HSE06 hybrid DFT gives MgO3Ti in R-3, no. 148 (ordered R-3 structure with 62% unlike-atom pairs) a configurational energy relative to the ordered R-3 structure containing 25% unlike pairs of 87.68 meV/atom. r2SCAN meta-GGA gives ZnTiO3 in R-3 (R-3 order with 38% unlike pairs) a configurational energy relative to the ordered R-3 structure containing 25% unlike pairs of 31.07 meV/atom.